Pd-Zn compound Pd₃Zn [Pm3̄m, #221] / MACE-MPA-0 (machine-learned potential) (remark: without LO-TO splitting) / highest optical phonon frequency at Γ: 199 cm⁻¹